First-principles data

Compound	Symmetry	Case	Method	Remark	Result
CrPd₃Au	C2/c	FM	r²SCAN	doubtful: it includes the strain energy of another functional's geometry	formation energy -0.1 eV/atom
LaOH	F4̄3m	-	MACE-MPA-0 (machine-learned potential)	-	volume 15 Å³/atom
KSmO₂	R3̄m	+2.25% uniaxial deformation along [112̄0], cell otherwise fixed	GGA-PBEsol	-	density of states within about 0.2 eV of the Fermi level 1.600 states/eV per atom; mean Fermi velocity 0.510 10⁵ m/s; spin polarisation near the Fermi level 100 %; largest spin moment on one atom 5.036 μB; energy relative to the unstrained cell 3.981 meV/atom; uniaxial stress, positive in tension 3.538 GPa
thortveitite-type manganese pyroarsenate	-	FM	LDA+U	-	largest spin moment on one atom 4.648 μB
MgCo₂Pb	P4/mmm	using the MgCo₂Sn cell parameters	GGA-PBEsol	-	transverse speed of sound in a polycrystal 2.661 km/s; elastic Debye temperature 369.8 K
gold(I) oxide	Imma	-	SCAN	-	computed band gap 0.0 eV
XeC2O4F2	C2/m	at 1.5 GPa	r2SCAN+D3(BJ)	-	electron effective mass 1.85 m_e
CoMn2VO6	R3	-	r²SCAN	-	largest spin moment on one atom 3.988 μB
VTiTaC₃	Imm2	-	rev-vdW-DF2	-	formation energy -0.8 eV/atom
VSn3S4Te4	P3m1	-	GGA-PBEsol	doubtful: it includes the strain energy of another functional's geometry	formation energy -0.3 eV/atom
CdIn₂SnAs₃P	Cc	-	PET-OMAD-S (machine-learned potential)	-	formation energy -0.1 eV/atom
Sm₄SbSe₃	I4/mmm	-	r²SCAN	-	density of states within about 0.2 eV of the Fermi level 1.892 states/eV per atom; spin polarisation near the Fermi level 99.22 %; largest spin moment on one atom 5.694 μB
CoNi2Sn4	R-3m	-	vdW-DF2	-	density of states within about 0.2 eV of the Fermi level 0.485 states/eV per atom
K₂TaNbO₆	Cm	-	DD-r2SCANH	-	computed smallest direct gap 4.436 eV
In₃Te₂	R3̄m	pressurized to 3 GPa	GGA-PBEsol	-	volume 28 Å³/atom
CrRu2Ir6	C2/m	-	MACE-MPA-0 (machine-learned potential)	-	lowest optical phonon at the zone centre (negative if imaginary) 91.83 cm⁻¹
V5Mn3	P4/mmm	-	PET-OMat-S (machine-learned potential)	-	bulk modulus 215 GPa
Mn₂FeSi	I4/mmm	-	GGA-PBEsol	doubtful	lowest optical phonon at the zone centre (negative if imaginary) 179.4 cm⁻¹
Ru3Ir2Ni2	R-3m	+2% biaxial strain in the (10-10) plane	MACE-MPA-0 (machine-learned potential)	-	volume 14 Å³/atom
Cs₂HfI₃Cl₃	Fmm2	-	r²SCAN	doubtful	electron effective mass 1.41 m_e
Mo2WGe2	P4/mbm	-	r²SCAN	-	formation energy 0.2 eV/atom
SrCaFeH₆	F4̄3m	-	GGA-PBEsol	doubtful	mean electronic relative permittivity 4.759; long-wavelength refractive index (mean over directions) 2.182
In2Al4As5P	P3m1	-	GGA-PBEsol	-	formation energy -0.3 eV/atom
ZnAs2Te	R3m	-	rVV10	-	hole mass (harmonic mean over directions) 0.223 m_e
sodium diselenide	Cmce	-	r²SCAN	doubtful: it relaxed to a cell whose proportions differ from the given one's by over 8%	volume 25 Å³/atom
C₃Si₇	Cm	+0.8% isotropic strain within the (001) plane	r²SCAN	-	density of states within about 0.2 eV of the Fermi level 0.095 states/eV per atom; energy relative to the unstrained cell 1.724 meV/atom; mean in-plane stress, positive in tension 2.445 GPa
Sr₂Bi₂O₂S₃	C2/m	-	GGA-PBEsol	-	hole mass (harmonic mean over directions) 0.514 m_e
C11b NbSi2	I4/mmm	+6.75% shear strain between [100] and [001]	LDA	-	density of states within about 0.2 eV of the Fermi level 0.336 states/eV per atom; mean Fermi velocity 6.422 10⁵ m/s; energy relative to the unstrained cell 37.87 meV/atom; shear stress 12.66 GPa
ordered SrSn₀.₇₅Si₀.₂₅	Pmm2	under uniaxial strain of -3% in the [001] direction	MACE-MPA-0 (machine-learned potential)	-	volume 33 Å³/atom
Na₂N₂F	C2/m	-	GGA-PBEsol	-	formation energy -1.1 eV/atom
Pb₅C₂Ge₃	R3m	-	r²SCAN	-	density 7.988 g/cm³; mean distance to the nearest neighbour 2.485 Å; lattice constant a 4.174 Å; lattice constant c 52.83 Å; mean distance from the Pb site to its first shell of neighbours 2.557 Å
Ti₂Ag₃	I4/mmm	pressurized to 15 GPa	HSEsol	-	volume 15 Å³/atom